α-cristobalite SiO<sub>2</sub>(101) surface with 4.9 single silanol groups per nm², S atom (bonded to O and Si of the surface) of adsorbed atomic S, adsorbed at an areal density of 0.61/nm²
functional: PBEsol ΔSCF on r2SCAN+rVV10 geometries
remark: not checked against measurements; at best metastable, as a reacted form is lower; a bond of the surface opens
core-level S 2p3/2 binding-energy shift (relative to S bonded to 2 H in gaseous H2S): -0.70 eV

bare Si(100) in the p(2×2) buckled-dimer reconstruction, S atom (bonded to 4 F, and to 2 Si of the surface) of intact adsorbed SF4, adsorbed at an areal density of 0.85/nm²
functional: HSE06 ΔSCF on r2SCAN+rVV10 geometries
remark: not checked against measurements; at best metastable, as a reacted form is lower; less sure, as electrons probably drifted into a level that the hole pulls down
core-level S 2p3/2 binding-energy shift (relative to S bonded to 4 F in gaseous SF4): -5.29 eV

adsorbate-free Mo(110), S atom (in CH3OS; bonded to O and C, and to 2 Mo of the surface) of reacted MeSO3H (split into CH3OS (on Mo), O (on Mo) and OH (on Mo)), adsorbed at an areal density of 0.89/nm²
functional: PBEsol ΔSCF on r2SCAN+rVV10 geometries
remark: not checked against measurements; other products may be lower
core-level S 2p3/2 binding-energy shift (relative to S bonded to 3 O and C in gaseous MeSO3H, after adding the adsorbate-free surface's work function): -5.44 eV

Ru(0001), with a quarter layer of O in hcp hollows (2×2), S atom (in CH3O3S; bonded to 3 O and C) of reacted MeSO3H (split into CH3O3S (on Ru) and H (on O)), coverage 0.99 per nm²
functional: RPBE ΔSCF on r2SCAN+rVV10 geometries
remark: not checked against measurements; other products may be lower
core-level S 2p3/2 binding-energy shift (relative to S bonded to 3 O and C in gaseous MeSO3H, after adding the adsorbate-free surface's work function): -1.27 eV

bare (001) surface of monoclinic HfO<sub>2</sub>, S atom (bonded to H and C, and to Hf of the surface; donating an H bond to O) of intact adsorbed EtSH, adsorbed at an areal density of 0.95/nm²
functional: r2SCAN ΔSCF on r2SCAN+rVV10 geometries
remark: not checked against measurements; the surface is metastable, as it has a lower form; at best metastable, as a reacted form is lower
core-level S 2p3/2 binding-energy shift (relative to S bonded to H and C in gaseous EtSH): -0.06 eV
initial-state part of the S 2p3/2 shift (relative to S bonded to H and C in gaseous EtSH): 1.67 eV
final-state (screening) part of the S 2p3/2 shift (relative to S bonded to H and C in gaseous EtSH): -1.73 eV

bare Cu(111), S atom (bonded to H and C, and to Cu of the surface) of intact adsorbed BuSH, coverage 1.14 per nm²
functional: RPBE ΔSCF on r2SCAN+rVV10 geometries
remark: not checked against measurements
core-level S 2p3/2 binding-energy shift (relative to S bonded to H and C in gaseous BuSH, after adding the adsorbate-free surface's work function): -0.79 eV

clean NiSi(010) surface (indexed in Pnma with b as the shortest axis), S atom (in SH; bonded to H, and to Si of the surface) of reacted H2S (split into SH (on Si) and H (on Si)), adsorbed at an areal density of 0.89/nm²
functional: PBEsol ΔSCF on r2SCAN+rVV10 geometries
remark: not checked against measurements; the thin slab distorts; the surface is metastable, as it has a lower form; other products may be lower
core-level S 2p3/2 binding-energy shift (relative to S bonded to 2 H in gaseous H2S, after adding the adsorbate-free surface's work function): -3.37 eV